{"formula": "CsKRb2Li4Te4", "sg": "I4mm, tetragonal", "xc": "r2SCAN+D4", "heat of formation [eV per atom]": -1.24}
{"formula": "Zr2Cu4ZnAl", "sg": "P-3m1, trigonal", "xc": "DFT (LDA)", "mean density of states in a window of roughly ±0.2 eV centred on EF [states/eV per atom]": 0.428}
{"formula": "AgInSnTeSe3", "sg": "P1", "xc": "hybrid DFT (HSE06)", "volumetric mass density [g/cc]": 5.456, "average nearest-neighbour interatomic distance [Å]": 2.612, "a-axis lattice constant [Å]": 6.014, "cell length b [Å]": 6.142, "lattice parameter c [Å]": 7.120, "average distance from Te to its 3 nearest neighbors [Å]": 2.784}
{"formula": "HgZn3STe3", "sg": "Amm2", "xc": "MACE-MPA-0 (machine-learned potential)", "remark": "without LO-TO splitting", "highest phonon wavenumber at q = 0 (without LO–TO splitting) [cm-1]": 246}
{"formula": "YCr2Ga2C", "sg": "P4/mmm, tetragonal", "xc": "DFT-PBEsol", "magnetization M [μB per atom]": 0.09}
{"formula": "PN", "sg": "C2/m, monoclinic", "xc": "SCAN+rVV10", "V/N [A^3/atom]": 19.6}
{"formula": "K3Ag3Sb2", "sg": "R-3m", "xc": "OFR2", "CBM effective mass [mₑ]": 0.26}
{"formula": "TiPt2Ga", "sg": "P6_3/mmc, hexagonal", "xc": "hybrid DFT (HSE06)", "V/N [A^3/atom]": 15.9}
{"formula": "PdCuGa2", "sg": "Fm-3m, cubic", "xc": "PET-OMAD-S (machine-learned potential)", "V/N [A^3/atom]": 13.8}
{"formula": "Hg3Zn4Se7", "sg": "R3", "case": "on the lattice of Cd3Zn4Se7", "xc": "DFT-PBEsol", "lowest Γ-point phonon frequency excluding acoustic modes (imaginary reported as negative) [cm-1]": 29.92}
{"formula": "ZrIrP", "sg": "F-43m, cubic", "xc": "DFT-PBEsol", "V/N [A^3/atom]": 17.8}
{"formula": "Ca4N2ClI", "sg": "R-3m, rhombohedral", "case": "-1.2% biaxial strain in the (11-20) plane", "xc": "SevenNet-l3i5 (machine-learned potential)", "elastic strain energy [meV per atom]": 2.126, "average in-plane normal stress (+ tensile, − compressive) [GPa]": -1.358}